With r2SCAN+rVV10 with HSE06 band edges, we obtain for rubidium on the strontium site (Rb$_\text{Sr}$) in monoclinic Rb$_2$SrThS$_4$ (P2/m, no. 10) (in the growth that favours it most) (remark: further charges may be stable) a formation energy for E$_F$ in the middle of the band gap of 0.60 eV.
Calculations on a tantalum self-interstitial (Ta$_\text{i}$) in anosovite-type Ta$_3$N$_5$ with r2SCAN with HSE06 band edges (remark: further charges may be stable) yield a number of unpaired electrons in the +5 charge state of 0.00, a number of unpaired electrons in the +4 charge state of 1, a number of unpaired electrons in the +3 charge state of 0.00 and a number of unpaired electrons in the +1 charge state of 0.00.
Calculations on a randomly substituted solid solution of Nb$_{0.25}$Mn$_{0.75}$NiP (Pnma, no. 62) with DFT-r2SCAN yield a ΔE$_{mix}$ of 9.6 meV per atom, an interaction parameter Ω of 0.153 eV per shared site, a volumetric mass density of 6.95 g cm⁻³ and an excess volume relative to Vegard's law of 1.1 %.
Calculations on a magnesium monovacancy (V$_\text{Mg}$) in trigonal Mg$_2$SiO$_4$ (P$\bar{3}$m1, no. 164) (site 3f at 0.5 0 0.5) with r2SCAN with HSE06 band edges yield a number of unpaired electrons in the -1 charge state of 1 and a number of unpaired electrons in the -2 charge state of 0.00.
With DFT-r2SCAN, we obtain for a random alloy of Y0.25Sc0.75Ni4As2 (P42/mnm) a heat of formation of -0.6 eV per atom.
Calculations on N on O's site in Y(SeO3)F (P21/m) (site 2e at 0.08 0.25 0.48, in the growth that favours it most) with r2SCAN with HSE06 band edges yield a formation energy at the VBM for charge state +1 of 2.30 eV, a formation energy at the VBM for charge state 0 of 4.19 eV and a formation energy at the VBM for charge state -1 of 6.56 eV.
With DFT-r2SCAN, we obtain for the (001) surface plane of orthorhombic Sc$_3$SbO$_7$ (C222$_1$, no. 20) (terminated by Sc$_2$O$_3$ over 2 O, from the bulk band edges) an ionization energy of 5.3 eV.
With DFT-r2SCAN, we obtain for the (001) surface of AgAsSe (P21) (ending in Ag over Se) a mean in-plane tensile surface stress of 0.6 N/m.
Calculations on the (100) surface plane of tetragonal Hf$_4$ZrN$_5$ (I4/m, no. 87) (terminated by half a layer of ZrN over HfN) with DFT-r2SCAN yield a mean in-plane tensile surface stress of 2.6 N/m.
Calculations on the (110) surface plane of tetragonal Zr$_4$ON (I4$_1$md, no. 109) (terminated by 2 Zr over ON) with DFT-r2SCAN yield an out-of-plane displacement of outer zirconium atoms (positive away from the slab centre) of -0.30 Å.
With r2SCAN+rVV10, we obtain for monoclinic Au$_2$P$_2$Se$_6$ (C2/m, no. 12) a shortest P–Se bond length of 2.16 Å and a shortest Au–Se bond length of 2.58 Å.
Calculations on the (001) surface plane of monoclinic Mg$_2$C$_3$ (C2/m, no. 12) (terminated by Mg over C) with DFT-r2SCAN yield a γ$_{surf}$ of 1.1 J/m^2.
With DFT-r2SCAN, we obtain for the (001) surface of Ti2Pd2InBi (I-42d) (ending in half a plane of Pd over Ti2InBi) a WF of 3.9 eV.
With r2SCAN+rVV10, we obtain for the (010) surface plane of orthorhombic La$_3$InTe$_6$ (Cmc2$_1$, no. 36) (terminated by 2 Te over Te) a computed E$_g$(surface) of 1.20 eV.
With DFT-HSE06, we obtain for H on S's site in zinc-blende ZnS (F-43m) a transition level ε(1+/1−) measured from the VBM of 2.57 eV and a transition level ε(1+/1−) measured down from the CBM of 0.80 eV.
With r2SCAN+rVV10, we obtain for a randomly substituted solid solution of In$_{0.5}$Y$_{0.5}$Te (Fm$\bar{3}$m, no. 225) a ΔE$_{mix}$ of -106.1 meV per atom, an interaction parameter Ω of -0.849 eV per shared site, a volumetric mass density of 5.84 g cm⁻³ and an excess volume relative to Vegard's law of 11.5 %.